Calculated properties

* tetragonal BaFSnTe$_{2}$ (P4/nmm): r²SCAN+rVV10 Ba–F nearest-neighbor distance 2.66 Å, Sn–Te nearest-neighbor distance 2.81 Å
* AlB2-type holmium diboride: r2SCAN nearest-neighbour spacing d(B–B) 1.89 Å, Ho–B nearest-neighbor distance 2.69 Å
* rhombohedral La$_{3}$MgRh$_{8}$ (R3m): r2SCAN nearest-neighbour spacing d(Rh–Rh) 2.64 Å, La–Rh nearest-neighbor distance 3.04 Å, Mg–Rh nearest-neighbor distance 3.05 Å
* tetragonal Ba$_{2}$InSr (P4mm): r2SCAN Sr–In nearest-neighbor distance 3.49 Å, Ba–In nearest-neighbor distance 3.68 Å, nearest-neighbour spacing d(Ba–Ba) 4.17 Å
* BaMg4Ga4 (P42/nmc): r2SCAN nearest-neighbour spacing d(Ga–Ga) 2.46 Å, Mg–Ga nearest-neighbor distance 2.75 Å, Ba–Ga nearest-neighbor distance 3.73 Å
* monoclinic BeH$_{6}$Na$_{4}$ (Cc): r2SCAN Be–H nearest-neighbor distance 1.45 Å, Na–H nearest-neighbor distance 2.15 Å
* La8Y2Mg (C2/m): r2SCAN La–Y nearest-neighbor distance 3.41 Å, La–Mg nearest-neighbor distance 3.46 Å, nearest-neighbour spacing d(La–La) 3.47 Å
* monoclinic IrLa$_{8}$Ni$_{2}$ (C2/m): r2SCAN La–Ir nearest-neighbor distance 2.78 Å, La–Ni nearest-neighbor distance 2.86 Å
* monoclinic C$_{20}$F$_{8}$I$_{2}$O$_{2}$ (P2$_{1}$/c): r²SCAN+rVV10 C–O nearest-neighbor distance 1.21 Å, C–F nearest-neighbor distance 1.32 Å, nearest-neighbour spacing d(C–C) 1.38 Å, C–I nearest-neighbor distance 2.09 Å
* rhombohedral Br$_{6}$GaK$_{2}$Sc (R-3): r²SCAN+rVV10 Sc–Br nearest-neighbor distance 2.65 Å, Ga–Br nearest-neighbor distance 3.02 Å, K–Br nearest-neighbor distance 3.26 Å
* monoclinic Cl$_{8}$HfNa$_{2}$Rb (P2/m): r²SCAN+rVV10 Hf–Cl nearest-neighbor distance 2.45 Å, Na–Cl nearest-neighbor distance 2.75 Å, nearest-neighbour spacing d(Cl–Cl) 2.80 Å, Rb–Cl nearest-neighbor distance 3.25 Å
* tetragonal B$_{2}$W$_{3}$ (P4/mbm): r2SCAN nearest-neighbour spacing d(B–B) 2.00 Å, W–B nearest-neighbor distance 2.36 Å
* monoclinic Br$_{2}$I$_{2}$Na$_{2}$Sr (C2/m): r²SCAN+rVV10 Na–Br nearest-neighbor distance 2.94 Å, Na–I nearest-neighbor distance 3.06 Å, Sr–Br nearest-neighbor distance 3.10 Å
* tetragonal Au$_{4}$Ca$_{2}$SnZn$_{3}$ (P-4m2): r2SCAN Au–Zn nearest-neighbor distance 2.48 Å, Au–Sn nearest-neighbor distance 2.73 Å, Ca–Au nearest-neighbor distance 3.30 Å
* La2Pt2Te (P4/mbm): r²SCAN+rVV10 nearest-neighbour spacing d(Pt–Pt) 2.76 Å, La–Pt nearest-neighbor distance 2.99 Å, Pt–Te nearest-neighbor distance 3.17 Å
* rhombohedral Cu$_{2}$NiSc$_{4}$Zn (R-3m): r2SCAN Sc–Ni nearest-neighbor distance 2.70 Å, Sc–Cu nearest-neighbor distance 2.75 Å, Sc–Zn nearest-neighbor distance 2.84 Å